[r2SCAN+D3(BJ)] Sn2HfS6 (space group C2/m, no. 12): hole mass (harmonic mean over directions) = 0.756 m_e
[r2SCAN+D3(BJ)] AgGaP2S6 (space group C2): hole mass (harmonic mean over directions) = 0.850 m_e, median energy of the optical transitions = 5.921 eV
[DFT (PBEsol)] AuCuRb2Cl6 (space group I4/mmm, no. 139): hole mass (harmonic mean over directions) = 0.264 m_e, shear modulus (Hill average) = 7.58 GPa, Young's modulus (Hill average) = 20.12 GPa, elastic constant C11 = 36.76 GPa, elastic constant C12 = 18.01 GPa
[r2SCAN+rVV10] AgCu3Sr4Ba4Sb4 (space group P-43m, no. 215) (remark: doubtful: the gap is so narrow that the bands may be inverted): hole mass (harmonic mean over directions) = 0.133 m_e
[DFT (PBEsol)] HgPb2F6 (space group Immm, no. 71) (remark: doubtful): hole mass (harmonic mean over directions) = 2.604 m_e
[r2SCAN meta-GGA] AuAgN2O6 (space group P2, no. 3) (remark: doubtful): hole mass (harmonic mean over directions) = 2.530 m_e
[HISS] GaSF (space group Pnnm, no. 58), ultrathin sheet, layer count 4 (remark: doubtful): hole mass (harmonic mean over directions) = 5.378 m_e
[DFT (PBEsol)] RaLi2SiS4 (space group I-42m, no. 121): hole mass (harmonic mean over directions) = 0.988 m_e, shear modulus (Hill average) = 20.74 GPa, Young's modulus (Hill average) = 53.80 GPa, elastic constant C11 = 74.21 GPa, elastic constant C12 = 36.93 GPa